Simulation summary

According to PBEsol ΔSCF on r2SCAN+rVV10 geometries, an O atom (bonded to 2 Ge of the surface) of reacted N2O (split into N2 (with no bond to the surface) and O (on Ge)) on Ge(100)-(2×1) with every dimer capped by one OH and one H, the OH groups aligned on one side of the row (areal coverage of 0.78 per square nanometer) (remark: other products may be lower) has an O 1s core ionization energy (relative to the vacuum level of the surface with no adsorbate, calibrated using one experimental peak) of 534.97 eV.